Calculations on the initial uptake of tricarbonyl(trimethylenemethane)ruthenium after the inhibitor butanal (100 Pa; a layer with a one-molecule gap in each cell wherever it stays) on bare C54-TiSi2(001) substrate against an amorphous SiO2 substrate with 4.1 × 10¹⁴ OH/cm² (precursor at 10 Pa) with transition-state theory on rev-vdW-DF2//r2SCAN+rVV10 (no better than guessing on published processes) (remark: this method missed its lab check on sticking probabilities; first steps on ideal surfaces, not a film's selectivity; one patch of a glass that a learned potential made; the limits are for a further step that takes 1 s or no time; the reference surface relaxed to a lower form; the slab has a lower form; this approach missed its lab check on selectivity; uptake on TiSi2(001) may be too low) yield a lower limit of lg(r_TiSi2(001)/r_SiO2) at 250 °C of -9.9 and a log10(r_TiSi2(001)/r_SiO2) upper bound (250 °C) of -7.5.